{"compound": "Si(110) whose outermost Si atoms each hold one H", "system": "reaction Si-H* + HfCl4 → Si-HfCl3* + HCl (ligand exchange on a hydrogen-ended surface), in-plane supercell area 1.25 nm²", "method": "transition-state theory on HSE06-D3(BJ)//r²SCAN+rVV10", "remark": "not checked against measurements", "log₁₀ of the first-order rate constant for reaction from the adsorbed state, in s⁻¹, at 300 °C": -4.2, "log₁₀ of the first-order rate constant for reaction from the adsorbed state, in s⁻¹, at 400 °C": -1.6}
{"compound": "α-cristobalite SiO2(101) with 4.9 single silanols per nm²", "system": "reaction O-H* + SiMe3(OEt) → O-SiMe2(OEt)* + CH4 (first ligand exchange), 1.63 nm² cell", "method": "transition-state theory on ωB97M-V//r²SCAN+rVV10 with a CCSD(T) cluster correction", "remark": "r2SCAN+rVV10 missed its lab check on barriers", "log₁₀ of the first-order rate constant for reaction from the adsorbed state, in s⁻¹, at 100 °C": -16.0, "log₁₀ of the first-order rate constant for reaction from the adsorbed state, in s⁻¹, at 200 °C": -10.2, "log₁₀ of the first-order rate constant for reaction from the adsorbed state, in s⁻¹, at 300 °C": -6.3, "log₁₀ of the first-order rate constant for reaction from the adsorbed state, in s⁻¹, at 400 °C": -3.7}
{"compound": "clean InP(001) with the (2×4) mixed-dimer reconstruction", "system": "reaction PH2C(CH3)3(g) → PHC(CH3)3* + H* (dissociative adsorption; PHC(CH3)3 goes to the In atom and H to the P atom) at the two atoms of one dimer (bare In and bare P), in-plane supercell area 2.77 nm²", "method": "transition-state theory on HSE06-D3(BJ)//r²SCAN+rVV10", "remark": "r2SCAN+rVV10 missed its lab check on barriers", "log₁₀ of the first-order rate constant for reaction from the adsorbed state, in s⁻¹, at 400 °C": 4.3, "log₁₀ of the first-order rate constant for reaction from the adsorbed state, in s⁻¹, at 550 °C": 5.8, "log₁₀ of the first-order rate constant for reaction from the adsorbed state, in s⁻¹, at 700 °C": 6.9}
{"compound": "otherwise H-covered 4H-SiC(11-20)", "system": "reaction CH3* → CH2* + H* (decomposition of an adsorbed fragment; the group's H moves to a surface C atom that is bonded to its site) at two bonded surface atoms (Si-CH3 and bare C), 1.07 nm² cell", "method": "transition-state theory on HSE06-D3(BJ)//r²SCAN+rVV10", "remark": "r2SCAN+rVV10 missed its lab check on barriers", "log10 of the rate coefficient for crossing the barrier, in s⁻¹, at 1100 °C": 6.5, "log10 of the rate coefficient for crossing the barrier, in s⁻¹, at 1350 °C": 7.5, "log10 of the rate coefficient for crossing the barrier, in s⁻¹, at 1600 °C": 8.3}
{"compound": "otherwise hydrogen-terminated Si(001) 2x1 surface", "system": "reaction Si2H6(g) → SiH3* + SiH3* (dissociative adsorption; SiH3 goes to the Ge atom and SiH3 to the Si atom) at neighbouring atoms of two dimers in one row (bare Si and bare Ge), in-plane supercell area 2.36 nm²", "method": "transition-state theory on r²SCAN+rVV10", "remark": "this method missed its lab check on barriers", "log₁₀ of the first-order rate constant for reaction from the adsorbed state, in s⁻¹, at 800 °C": 10.4, "log₁₀ of the first-order rate constant for reaction from the adsorbed state, in s⁻¹, at 1000 °C": 10.7}
{"compound": "adsorbate-free Si(001)-2×1 with one Sn atom on the nearest crystallographically similar top site not bonded to the site", "system": "reaction SiH3CH3(g) → SiH2CH3* + H* (dissociative adsorption) at the two atoms of one dimer (bare Si and bare Si), in-plane supercell area 2.36 nm²", "method": "transition-state theory on r²SCAN+rVV10", "remark": "this method missed its lab check on barriers", "log₁₀ of the first-order rate constant for reaction from the adsorbed state, in s⁻¹, at 800 °C": 10.4, "log₁₀ of the first-order rate constant for reaction from the adsorbed state, in s⁻¹, at 1000 °C": 10.7}
{"compound": "Ge(100)-(2×1), with one H on each dimer atom", "system": "etch step (*Ge)2(*GeH)GeF + HF(g) + HF(g) → (*Ge)2GeF2 + *GeH2 + HF(g) (HF breaking the Ge-Ge dimer bond, with a second HF as the proton's relay), 1.28 nm² cell", "method": "transition-state theory on r²SCAN+rVV10", "remark": "this method missed its lab check on barriers; a higher saddle may lie on the way", "base-10 logarithm of the first-order rate constant in s⁻¹ for reaction of the adsorbed reactant at 25 °C": -13.3, "base-10 logarithm of the first-order rate constant in s⁻¹ for reaction of the adsorbed reactant at 250 °C": -2.3, "base-10 logarithm of the first-order rate constant in s⁻¹ for reaction of the adsorbed reactant at 600 °C": 3.6}
{"compound": "hydroxylated alpha-Al2O3 (0001) surface with 15.3 bridging OH groups per square nanometre", "system": "reaction (O)2AlCl* + H2O → (O)2Al(OH)* + HCl (co-reactant's ligand exchange; following O-H* + AlCl3 → O-AlCl2* + HCl and then O-H* + O-AlCl2* → (O)2AlCl* + HCl; the grafted Al is bonded to two O and one OH of the surface), in-plane supercell area 1.37 nm²", "method": "transition-state theory on HSE06-D3(BJ)//r²SCAN+rVV10", "remark": "r2SCAN+rVV10 missed its lab check on barriers; the products lie above the transition state; the saddle may be that of another motion", "log₁₀ of the first-order rate constant for reaction from the adsorbed state, in s⁻¹, at 300 °C": 7.7, "log₁₀ of the first-order rate constant for reaction from the adsorbed state, in s⁻¹, at 400 °C": 8.4}